DFT results

Task: estimate the transition-state theory on r2SCAN+rVV10 result for the ligand transfer F* + BCl3 → Cl* + BFCl2, which hands Cl to a top La atom (originally bonded to 9 F; already with 1 Cl in place of as many F) on LaF3 (0001) (in-plane supercell area: 1.33 nm2) (remark: this method missed its lab check on barriers; a lower path may exist; other bonds change too).
Answer: base-10 logarithm of the forward rate constant in s⁻¹ at 150 °C, with the adsorbed state as the initial state 6.4, base-10 logarithm of the forward rate constant in s⁻¹ at 250 °C, with the adsorbed state as the initial state 7.7 and base-10 logarithm of the forward rate constant in s⁻¹ at 350 °C, with the adsorbed state as the initial state 8.5

Task: estimate the transition-state theory on HSE06-D3(BJ)//r2SCAN+rVV10 result for the etch step (*O)3Si(OH) + HF(g) + H2O(g) → (*O)3SiF + H2O(g) + H2O(g) (HF replacing OH, with H2O as the proton's relay) on OH-terminated α-cristobalite SiO2(101) (4.9 single silanols/nm²) (in-plane supercell area: 1.63 nm2) (remark: r2SCAN+rVV10 missed its lab check on barriers; a lower path may exist).
Answer: base-10 logarithm of the forward rate constant in s⁻¹ at 25 °C, with the adsorbed state as the initial state -7.4, base-10 logarithm of the forward rate constant in s⁻¹ at 250 °C, with the adsorbed state as the initial state 1.9 and base-10 logarithm of the forward rate constant in s⁻¹ at 600 °C, with the adsorbed state as the initial state 7.0

Q: What does transition-state theory on r2SCAN+rVV10 give for the etch step *NH + HCl(g) → Cl (on 2 Mo) + *NH-H (HCl splitting its H-Cl bond; once the site has reacted with 1 HCl) on bare β-Mo2N(001) (1.44 nm² cell) (remark: not checked against measurements; a barrierless path may exist; a higher saddle may lie on the way; a lower path may exist; r2SCAN+rVV10's magnetism here may be an artefact; the saddle covers only a later part of the step; the surface is metastable, as it has a lower form)?
A: The log₁₀ k at 25 °C (k in s⁻¹, from the initial state) is -9.9, the log₁₀ k at 250 °C (k in s⁻¹, from the initial state) is -0.1 and the log₁₀ k at 600 °C (k in s⁻¹, from the initial state) is 5.1.

Q: What does transition-state theory on r2SCAN+rVV10 give for the etch step *TaOCl + *Cl → TaOCl2(g) (the Ta is an adatom, and takes Cl from the terrace) on Ta(110) with 3.3 Cl/nm² on the terrace (in-plane supercell area: 1.23 nm2) (remark: not checked against measurements; a higher saddle may lie on the way; the products lie above the transition state)?
A: The base-10 logarithm of the rate constant over the barrier, in s⁻¹, at 25 °C is -2.3, the base-10 logarithm of the rate constant over the barrier, in s⁻¹, at 250 °C is 4.1 and the base-10 logarithm of the rate constant over the barrier, in s⁻¹, at 600 °C is 7.5.